Computed values

single Ni adatom on 4H-SiC(0001) with one H bonded to each top Si atom, with any surface reaction taken into account by rev-vdW-DF2 (remark: the same calculation in r2SCAN+rVV10 missed its lab check; it reacts with the surface, and a lower structure may well be missing; the program warned about an electronic state) -> adatom binding energy E<sub>b</sub>, free-atom reference (positive = bound) 3.03 eV
a single Ag adatom on bare rutile TiO2(110), unreacted with the surface by HSE06+D3(BJ)//r2SCAN+rVV10 (remark: the same calculation in r2SCAN+rVV10 missed its lab check; the program warned about an electronic state; depends on the slab's thickness) -> adatom binding energy E<sub>b</sub>, free-atom reference (positive = bound) 0.70 eV
single Pt adatom on hydroxylated monoclinic HfO2(-111), with 2.3 terminal OH and 2.3 bridging OH per nm², before reaction with the surface by rev-vdW-DF2 (remark: the same calculation in r2SCAN+rVV10 missed its lab check; the program warned about an electronic state) -> adatom binding energy E<sub>b</sub>, free-atom reference (positive = bound) 3.75 eV
a single Fe adatom on bare RuO2(110), unreacted with the surface by r2SCAN+rVV10 (remark: this method missed its lab check; the slab's magnetism may be an artefact) -> adatom binding energy E<sub>b</sub>, free-atom reference (positive = bound) 4.16 eV
single Bi adatom on clean NiAl(110), before reaction with the surface by RPBE (remark: the same calculation in r2SCAN+rVV10 missed its lab check) -> adatom binding energy E<sub>b</sub>, free-atom reference (positive = bound) 2.71 eV